According to B3LYP-D4/C-PCM with no outer waters, [AsO2(H3SiO4)(OH)]⁻ dissolved in water (tetrahedral, singlet, ligand bound by 1 O, protonated at O ×3; ligand, in any protonation state: silicate) has a largest harmonic vibrational wave number ν̃ of 3809 cm⁻¹.
At the B3LYP-D4/C-PCM with no outer waters level, aqueous [Fe(CH3S)(H2O)5]²⁺ (octahedral, sextet, ligand bound by 1 thiol S; ligand, in any protonation state: methanethiolate) (remark: a ligand is largely a radical, so the oxidation state is only formal) shows a largest harmonic vibrational wave number ν̃ of 3822 cm⁻¹.
At the B3LYP-D4/C-PCM with no outer waters level, Ga(C4H5NO2)(OH)(H2O)4²⁺ (aq) (octahedral, singlet, ligand bound by 1 carbonyl O, protonated at amide N; ligand, in any protonation state: succinimidate) shows a largest harmonic vibrational wave number ν̃ of 3811 cm⁻¹.
At the B3LYP-D4/C-PCM with no outer waters level, Co(C2H7NO)2(H2O)2²⁺ (aq) (octahedral, quartet, ligand bound by 2 alcohol OH and 2 amine N, protonated at coordinated alcohol O ×2; ligand, in any protonation state: ethanolamine) shows a largest harmonic vibrational wave number ν̃ of 3829 cm⁻¹.
According to B3LYP-D4/C-PCM with no outer waters, aqueous [Mn(C2H4O7P2)(H2O)4]²⁻ (octahedral, sextet, ligand bound by 2 phosphoryl O, protonated at alcohol O; ligand, in any protonation state: 1-hydroxyethane-1,1-diphosphonate) has a largest harmonic vibrational wave number ν̃ of 3835 cm⁻¹.
According to B3LYP-D4/C-PCM with no outer waters, aqueous C3H6NO2S⁻ (singlet, protonated at thiol S; ligand, in any protonation state: L-cysteinate) has a largest harmonic vibrational wave number ν̃ of 3554 cm⁻¹.
According to B3LYP-D4/C-PCM with no outer waters, the water-solvated [Mg(HPO4)(H2O)5] complex (octahedral, singlet, ligand bound by 1 phosphoryl O, protonated at phosphoryl O; ligand, in any protonation state: phosphate) has a largest harmonic vibrational wave number ν̃ of 3842 cm⁻¹.
According to B3LYP-D4/C-PCM with no outer waters, Cu(C3H4N2)(H2O)4²⁺ (aq) (square pyramidal, doublet, ligand bound by 1 ring N, protonated at ring N; ligand, in any protonation state: imidazole) has a largest harmonic vibrational wave number ν̃ of 3833 cm⁻¹.